[PBEsol (partly with r2SCAN force constants) + T-matrix and Boltzmann transport] 3C-carborundum, La_Si, charge -1, defect conc. 1E20 cm-3, w/o free-carrier scattering (remark: the same calculation in r2SCAN missed its lab check on dopants that give free carriers; the defect's scattering is probably a little low; may not be converged in the phonon mesh; from a small supercell, whose images affect the defect strongly): lattice thermal conductivity reduction at 300 K = 67 %, extra thermal resistivity at T = 300 K = 4.3 m K/kW
[r2SCAN + T-matrix and Boltzmann transport] wurtzite aluminium nitride (P63mc), Ti_Al, q = +1, defect density 1×10²⁰ cm⁻³, without phonon-carrier scattering, orientational average (remark: this method missed its lab check on dopants that give free carriers; the defect's scattering is probably a little low): lattice thermal conductivity reduction at 300 K = 34 %, extra thermal resistivity at T = 300 K = 1.5 m K/kW
[HSE06 (partly with r2SCAN force constants) + T-matrix and Boltzmann transport] zinc-blende GaAs (F-43m), Y on Ga's site, neutral, 1e20 defects/cm³ (remark: the same calculation in r2SCAN missed its lab check; from a small supercell, whose images affect the defect strongly): lattice thermal conductivity reduction at 300 K = 50 %, extra thermal resistivity at T = 300 K = 22 m K/kW
[r2SCAN + T-matrix and Boltzmann transport] diamond cubic elemental silicon (Fd-3m), Ir_Si, charge +1, defect conc. 1E20 cm-3, w/o free-carrier scattering (remark: this method missed its lab check on dopants that give free carriers): lattice thermal conductivity reduction at 300 K = 65 %, extra thermal resistivity at T = 300 K = 11 m K/kW
[r2SCAN + T-matrix and Boltzmann transport] carbon (Fd-3m), Pd_C, q = -1, S = 3/2, without phonon–carrier scattering, n_def = 1×10²⁰ cm⁻³ (remark: this method missed its lab check on dopants that give free carriers; leaves out scattering by the defect's spin or reorientation): lattice thermal conductivity reduction at 300 K = 79 %, extra thermal resistivity at T = 300 K = 1.6 m K/kW
[PBEsol (partly with r2SCAN force constants) + T-matrix and Boltzmann transport] IGZO (R3m), Hf_Zn, ordered structure, charge state +2, phonon-carrier scattering neglected, defect concentration 1×10²⁰ cm⁻³, directionally averaged (remark: the same calculation in r2SCAN missed its lab check on dopants that give free carriers; the defect's scattering is probably a little low; the real, disordered material conducts heat much less well; probably a little high, from the phonon mesh): lattice thermal conductivity reduction at 300 K = 21 %, extra thermal resistivity at T = 300 K = 11 m K/kW